First-principles data

crystal	system	method	remark	ΔΔE_ads vs. clean surface (positive = weaker binding) [eV]
adsorbed Si2H6 on the Si-terminated CoSi2(111) slab with a preadsorbed iPr-amd coverage of 1.3 nm⁻²	1.49 nm² cell, iPr-amd: N,N'-diisopropylacetamidinate	rev-vdW-DF2	this method missed its lab check on clean surfaces; the clean surface's cell may differ in width	0.02